1. C6Cl4O2 (P21/c), at p = 3 GPa: rVV10 (remark: doubtful) average electron effective mass 2.50 m_e